DFT results

Formula & Symmetry & System & Functional & Remark & Result \\
\hline
InGaZnO$_{4}$ & P2/m, no. 10 & In vacancy complexed with a H interstitial defect (V$_\text{In}$–H$_\text{i}$), with its cations ordered, on the In site with 6 O neighbours at a mean 2.19 Å, net spin 1 μB at charge -1 and 0 μB at charge -2 & DD-r²SCAN + one-dimensional multiphonon theory with HSE06 coupling & from an extrapolated curve; such values missed their lab check badly, and real capture can be far faster & direct non-radiative multiphonon capture cross-section for holes at room temperature, defect initially in charge state -2 6e-15 cm² \\
monoclinic Ga$_{2}$O$_{3}$ & - & Be substitutional on Ga complexed with a C substitutional on O (Be$_\text{Ga}$–C$_\text{O}$), charge 0, spin 1/2, on the Ga site with 4 O at a mean 1.84 Å and the O site with 3 Ga at a mean 1.87 Å, about C1 symmetry, nucleus: Ga with 3 O at 1.83 to 1.89 Å and 1 C at 1.96 Å, 1.96 Å from the atom with the most spin & DD-PBE0 on HSE06 geometries & this charge is never the stable one; the isotropic part lacks core polarization & isotropic hf interaction constant a of ⁶⁹Ga -44.6 MHz; anisotropic part (A∥ − a$_{iso}$)/2 of the ⁶⁹Ga hyperfine interaction 10.9 MHz \\
rock-salt GaN co-doped with 4.17 at.% Zn and 4.17 at.% Sn (cation basis) & - & stress-free, one quasi-random Ga44Zn2Sn2N48 cell & HSE06 on r²SCAN+rVV10 geometries & the same calculation in r2SCAN+rVV10 missed its lab check & energy difference from the wurtzite phase, E − E$_{wurtzite}$ 911.8 meV per formula unit \\
monoclinic HfO$_{2}$ & P2$_{1}$/c, no. 14 & Sn substitutional on Hf complexed with a W substitutional on Hf (Sn$_\text{Hf}$–W$_\text{Hf}$), charge +2, atom: O with 1 W at 2.04 Å, 1 Sn at 2.09 Å and 1 Hf at 2.14 Å, 2.0 Å from the defect & r²SCAN ΔSCF & such values missed their lab check & ΔE$_{B}$(O 1s) relative to the same site in the perfect lattice 0.94 eV; O 1s core-level binding energy shift relative to the average over O sites in the perfect crystal 0.70 eV; initial-state component of the oxygen 1s XPS chemical shift, referenced to the same crystallographic site in the defect-free host 1.24 eV; final-state contribution to the O 1s core-level shift relative to the same site in the perfect crystal -0.30 eV \\